Simulation summary

When Hf<sub>2</sub>FeCu [Fm-3m, No. 225] is calculated with DFT (r2SCAN), the calculated bandgap is 0.00 eV.
We ran r²SCAN+rVV10 on Sn3Zn2SeSTe3 [Cm, #8] (at the lattice parameters of Pb3Zn2SeSTe3) and found that its calculated bandgap is 0.52 eV.